compound & case & functional & remark & result \\
\hline
Si(100)(2×1)-H, one H atop each dimer atom & etch step (*Si)2(*SiH)SiH + CF2(g) → (*Si)2SiH-CF2-*SiH (CF2 inserting into the Si-Si dimer bond), 1.18 nm² cell & transition-state theory on HSE06-D3(BJ)//r²SCAN+rVV10 & r2SCAN+rVV10 missed its lab check on barriers & log10 of the reaction rate per free site (s⁻¹) from the gas at 1 Torr and 25 °C -7.1; log10 of the reaction rate per free site (s⁻¹) from the gas at 1 Torr and 250 °C -3.5; log10 of the reaction rate per free site (s⁻¹) from the gas at 1 Torr and 600 °C -1.4; log10 of the rate constant (s⁻¹) from the adsorbed state at 25 °C 1.1 \\
α-quartz SiO2(0001) with 9.7 geminal silanols per nm² & etch step (*O)SiF3 + H2O(g) → *OH + SiF3(OH)(g) (H2O breaking the last Si-O back bond; once the site has reacted with 1 HF), 1.44 nm² cell & transition-state theory on RPBE//r²SCAN+rVV10 & r2SCAN+rVV10 missed its lab check on barriers & log10 of the reaction rate per free site (s⁻¹) from the gas at 1 Torr and 25 °C -24.9; log10 of the reaction rate per free site (s⁻¹) from the gas at 1 Torr and 250 °C -13.8; log10 of the reaction rate per free site (s⁻¹) from the gas at 1 Torr and 600 °C -7.8 \\